Calculated properties

| Compound | Case | Functional | Remark | Result |
|---|---|---|---|---|
| bare Cu2O(111) | ordered monolayer of the sulfonic acid C8H18O3S (R-SO3H → RSO3* + H*, R = octyl, H* on a surface anion), 3.23 molecules per nm², 1 per cell | BEEF-vdW on rev-vdW-DF2 geometries | this kind of calculation missed its lab check; such changes were mostly too negative; a non-stoichiometric surface may be more stable; includes a rearrangement of the surface | vacuum level shift ΔE_vac on coating, excluding band bending -0.66 eV |
| (110) face of bare molybdenum | ordered monolayer of the phosphonic acid C6H7O3P (R-PO(OH)2 → RPO3* + H2, R = phenyl), areal density 4.09 nm⁻², 2-molecule supercell | r2SCAN+rVV10 on rev-vdW-DF2 geometries | this kind of calculation missed its lab check; such changes were mostly too negative | work-function modification Δϕ due to the coating -1.70 eV |
| (111) face of bare copper | ordered monolayer of the alkyne C20H38 (R-C≡CH → RCC* + ½ H2, R = octadecyl), areal density 4.55 nm⁻², 1-molecule supercell | rev-vdW-DF2 | this kind of calculation missed its lab check; such changes were mostly too negative | work-function modification Δϕ due to the coating -1.88 eV |
| H–Si(111) (one H on each surface Si) | ordered monolayer of the alkyne C20H38 (Si-H* + R-C≡CH → Si-CH=CHR*, R = octadecyl), areal density 3.91 nm⁻², 2-molecule supercell | BEEF-vdW on rev-vdW-DF2 geometries | this kind of calculation missed its lab check; such changes were mostly too negative | vacuum level shift ΔE_vac on coating, excluding band bending -0.98 eV |
| bare α-Al2O3(0001) | ordered monolayer of the phosphonic acid C2H7O3P (R-PO(OH)2 → RPO3H* + H*, R = ethyl, H* on a surface anion), 3.41 molecules per nm², 2 per cell | r2SCAN+rVV10 on rev-vdW-DF2 geometries | this kind of calculation missed its lab check; such changes were mostly too negative; protons moved, so the layer isn't quite the equation's product; includes a rearrangement of the surface | vacuum level shift ΔE_vac on coating, excluding band bending -0.75 eV |
| bare W(110) | ordered monolayer of the amine C12H27N (R-NH2 → RNH2*, R = dodecyl), 3.54 molecules per nm², 1 per cell | rev-vdW-DF2 | this kind of calculation missed its lab check; such changes were mostly too negative | work-function modification Δϕ due to the coating -2.61 eV |
| bare monoclinic WO₃(001) substrate | ordered monolayer of the phosphonic acid C4H11O3P (R-PO(OH)2 → RPO3H* + H*, R = butyl, H* on a surface anion), areal density 3.69 nm⁻², 2-molecule supercell | BEEF-vdW on rev-vdW-DF2 geometries | this kind of calculation missed its lab check; such changes were mostly too negative; protons moved, so the layer isn't quite the equation's product | vacuum level shift ΔE_vac on coating, excluding band bending -1.86 eV |
| bare wurtzite ZnO(10-10) | ordered monolayer of the phosphonic acid C18H39O3P (R-PO(OH)2 → RPO3H* + H*, R = octadecyl, H* on a surface anion), areal density 2.39 nm⁻², 2-molecule supercell | rev-vdW-DF2 | this kind of calculation missed its lab check; such changes were mostly too negative; protons moved, so the layer isn't quite the equation's product | vacuum level shift ΔE_vac on coating, excluding band bending -0.36 eV |
| bare (100) surface of TiN | ordered monolayer of the carboxylic acid C13H26O2 (R-COOH → RCOO* + ½ H2, R = dodecyl), areal density 3.74 nm⁻², 1-molecule supercell | r2SCAN+rVV10 on rev-vdW-DF2 geometries | this kind of calculation missed its lab check; such changes were mostly too negative | work-function modification Δϕ due to the coating 0.26 eV |
| bare monoclinic HfO₂(1̄11) substrate | ordered monolayer of the phosphonic acid C12H11O3P (R-PO(OH)2 → RPO3H* + H*, R = biphenyl-4-yl, H* on a surface anion), areal density 2.29 nm⁻², 1-molecule supercell | BEEF-vdW on rev-vdW-DF2 geometries | this kind of calculation missed its lab check; such changes were mostly too negative | vacuum level shift ΔE_vac on coating, excluding band bending -0.93 eV |
| (0001) face of bare cobalt | ordered monolayer of the carboxylic acid C13H26O2 (R-COOH → RCOO* + ½ H2, R = dodecyl), areal density 3.81 nm⁻², 1-molecule supercell | BEEF-vdW on rev-vdW-DF2 geometries | this kind of calculation missed its lab check; such changes were mostly too negative | work-function modification Δϕ due to the coating -1.25 eV |
| β-Si₃N₄(0001) with surface densities of 6.0 nm⁻² for OH and 6.0 nm⁻² for NH | ordered monolayer of the aminosilane C16H37NSi (O-H* + R-SiMe2(NMe2) → O-SiMe2R* + HNMe2, R = dodecyl), areal density 2 nm⁻², 1-molecule supercell | optB88-vdW on rev-vdW-DF2 geometries | this kind of calculation missed its lab check; such changes were mostly too negative | vacuum level shift ΔE_vac on coating, excluding band bending -1.13 eV |
| hydroxylated α-quartz SiO₂(0001) (9.7 geminal silanols/nm²) | ordered monolayer of the aminosilane C15H35NSi (O-H* + R-SiMe2(NMe2) → O-SiMe2R* + HNMe2, R = undecyl), areal density 3.25 nm⁻², 2-molecule supercell | rev-vdW-DF2 | this kind of calculation missed its lab check; such changes were mostly too negative | vacuum level shift ΔE_vac on coating, excluding band bending -1.33 eV |
| TiO₂(101) (anatase, clean surface) | ordered monolayer of the carboxylic acid C9H18O2 (R-COOH → RCOO* + H*, R = octyl, H* on a surface anion), areal density 5.17 nm⁻², 2-molecule supercell | optB88-vdW on rev-vdW-DF2 geometries | this kind of calculation missed its lab check; such changes were mostly too negative | vacuum level shift ΔE_vac on coating, excluding band bending -1.10 eV |
| 4H-SiC(0001), with one OH on each top Si atom | ordered monolayer of the silanetriol C12H28O3Si (O-H* + R-Si(OH)3 → O-Si(OH)2R* + H2O, R = dodecyl), areal density 4.07 nm⁻², 1-molecule supercell | rev-vdW-DF2 | this kind of calculation missed its lab check; on the hexagonally stacked one of this polytype's two terraces; such changes were mostly too negative; the silanes aren't cross-linked | vacuum level shift ΔE_vac on coating, excluding band bending 0.38 eV |
| bare monoclinic ZrO₂(1̄11) substrate | ordered monolayer of the thiol C10H5F17S (R-SH → RS* + H*, R = 1H,1H,2H,2H-perfluorodecyl, H* on a surface anion), areal density 2.25 nm⁻², 1-molecule supercell | BEEF-vdW on rev-vdW-DF2 geometries | this kind of calculation missed its lab check; such changes were mostly too negative | vacuum level shift ΔE_vac on coating, excluding band bending 0.65 eV |
| bare (101̄0) surface of GaN | ordered monolayer of the thiol C8H18S (R-SH → RS* + H*, R = octyl, H* on a surface anion), areal density 3.04 nm⁻², 1-molecule supercell | BEEF-vdW on rev-vdW-DF2 geometries | this kind of calculation missed its lab check; such changes were mostly too negative | vacuum level shift ΔE_vac on coating, excluding band bending -0.12 eV |
| (110) face of bare tantalum | ordered monolayer of the thiol C12H26S (R-SH → RS* + ½ H2, R = dodecyl), areal density 4.35 nm⁻², 1-molecule supercell | BEEF-vdW on rev-vdW-DF2 geometries | this kind of calculation missed its lab check; such changes were mostly too negative | work-function modification Δϕ due to the coating -2.33 eV |
| bare rutile SnO2(110) | ordered monolayer of the thiol C12H26S (R-SH → RS* + H*, R = dodecyl, H* on a surface anion), areal density 4.66 nm⁻², 2-molecule supercell | optB88-vdW on rev-vdW-DF2 geometries | this kind of calculation missed its lab check; sensitive to the slab's thickness; such changes were mostly too negative; the slab's gap closes, so charge may pass between its sides | vacuum level shift ΔE_vac on coating, excluding band bending -2.50 eV |